DFT results

tetragonal Ba6GaIn2 in P42/mnm, no. 136
functional: DFT (r2SCAN)
mean Bader effective charge QB of Ba: 0.92 e
mean Bader effective charge QB of In: -1.98 e
mean Bader effective charge QB of Ga: -1.55 e